First-principles data

Task: estimate the optB88-vdW result for WMoTe2S2 (P3m1).
Answer: mixing enthalpy with respect to P-6m2 WMoTe4 and P-6m2 WMoS4 76.47 meV atom⁻¹